Simulation summary

Within EAM (force field), Ti4W5 (P-3m1) (-1% biaxial strain in the (10-10) plane) is found to have an E_strain of 4.153 meV atom⁻¹ and a ⟨σ∥⟩ (tension positive) of -4.038 GPa.
Within TASK, Sb2SO6 (Ccce, no. 68) (using the Sb2SeO6 cell parameters) is found to have a computed minimum direct band gap of 3.099 eV.
Within r²SCAN, CdSnSSe (P2/m, no. 10) is found to have a unit-cell parameter a of 7.006 Å, a cell parameter along the b axis of 4.093 Å, a c of 7.084 Å, a density of 5.941 g/cm3, a mean nearest-neighbour distance of 2.836 Å and an angle β between the conventional lattice vectors a and c of 109.7 deg.
Within HSE06, Al3Cu2Sc (P6/mmm, no. 191) is found to have a density of states N(E) averaged over approximately EF ± 0.2 eV of 0.228 states/eV per atom.
CrPbCs2Cl6 (Fm-3m, no. 225) (nonmagnetic calculation) was studied in PBEsol, where its unit-cell parameter a equals 10.36 Å, its density equals 4.412 g/cm3 and its mean nearest-neighbour distance equals 2.664 Å.
Within r²SCAN, MoTa3C4 (Pm-3m, no. 221) is found to have a computed E_gap of 0.00 eV.
Within PBEsol, CuCoTi4 (P4/mmm, no. 123) ((110) plane strained biaxially by -0.5%) is found to have a computed E_gap of 0.00 eV.
Within HSE06, PbGeSi (P-3m1, no. 164) (remark: doubtful) is found to have a density of states N(E) averaged over approximately EF ± 0.2 eV of 0.330 states/eV per atom.
Within mBEEF, AgSbTe2 (Amm2, no. 38) (using the AuSbTe2 cell parameters) is found to have a density of states N(E) averaged over approximately EF ± 0.2 eV of 0.423 states/eV per atom and an average vF of 6.796 10⁵ m/s.
Within PBEsol, Au6TiY (P1, no. 1) (67% unlike-species pairs, P1 ordering) is found to have a formation energy per atom of -0.54 eV per atom.
Rh5Co (P-3m1) (-0.5% biaxial strain in the (0001) plane) was studied in HSE06, where its total magnetic moment per atom equals 0.57 μB/atom.
Within PBEsol, FeNaH3 (P63/mmc, no. 194) (↑↓↑↓ spin order) (remark: doubtful) is found to have a ΔE vs. the FM-start solution of 79.76 meV per Fe atom.
CdRuBa2N (P4/mmm, no. 123) was studied in r²SCAN, where its density equals 6.396 g/cm3, its mean nearest-neighbour distance equals 2.630 Å, its unit-cell parameter a equals 5.841 Å, its c equals 3.820 Å and its average distance from the Cd site to its 22 nearest neighbors equals 4.022 Å.
Within MACE-MPA-0 (machine-learned potential), Bi2AgSb (Pmmm, no. 47) (remark: without LO-TO splitting) is found to have a highest optical phonon frequency at Γ of 80 cm⁻¹.
Fe8V (I4/mmm, no. 139) ((001) plane strained biaxially by +1.5%) was studied in TM (remark: doubtful), where its total magnetic moment per atom equals 1.80 μB/atom.
Within PBEsol, NaCuS (Cmcm) is found to have a volume of 17.6 A^3/atom.